Simulation summary

When Zn2Sn2Sb3P in C2 (at 600 K) is calculated with r2SCAN+rVV10, the lattice thermal conductivity κ_L of an individual 100 nm crystallite along the a axis is 2.4 W/m-K, the lattice thermal conductivity along the b axis within a single 100 nm grain is 2.8 W/m-K and the grain-interior phonon thermal conductivity parallel to c at 100 nm grain size is 2.7 W/m-K.

We ran r2SCAN+rVV10 on CaBi2F12 in P-1 and found that its average vibrational frequency of the calcium atoms is 223 1/cm, its average vibrational frequency of the bismuth atoms is 148 1/cm and its average vibrational frequency of the fluorine atoms is 287 1/cm.